Simulation summary

Formula, Symmetry, Case, Theory, Remark, Result
"Sn(NMe2)4 adsorbed on dried amorphous SiO2, with strained, exposed Si and 1.4 free OH per nm²", -, "coverage 0.69 × 10¹⁴ cm⁻², molecular state", rev-vdW-DF2//r2SCAN+rVV10, "the same calculation in r2SCAN+rVV10 missed its lab check; one small patch, and a learned potential made the glass; the surface is metastable, as it has a lower form", adsorption energy E_ads (negative = exothermic) -3.07 eV
amorphous InGaZnO4, -, "O atom (bonded to 2 Ga and 1 Zn; 2.92 Å from the defect) at interstitial H (charge -1; as H on metal; nearest metals Zn at 1.6 Å, In at 2.0 Å, Zn at 2.5 Å, Zn at 2.5 Å and Ga at 3.0 Å)", r2SCAN meta-GGA, "not checked against measurements; a learned potential made the glass; usually not the lowest form at this charge; without the cell's charged background, about 0.2 eV higher per unit of positive charge; with the core hole its sign may differ", "ΔEB(O 1s, initial state) with respect to the pristine-film O average -0.02 eV; O 1s BE shift (initial state only, same atom, defective minus pristine) 0.04 eV"
monoclinic HfO2, P21/c, "interstitial tungsten atom, charge +1, spin 1/2, about C1 symmetry, nucleus: O with 4 Hf at 2.15 to 2.42 Å and 1 W at 2.20 Å, 2.2 Å from the atom with the most spin", HSE06 hybrid DFT, -, oxygen-17 hyperfine interaction tensor eigenvalue closest to zero -2.44 MHz; ¹⁷O principal hyperfine coupling constant (middle by magnitude) -3.18 MHz; largest-magnitude principal value of the ¹⁷O hyperfine tensor -12.0 MHz; A_iso^core(¹⁷O) 1.57 MHz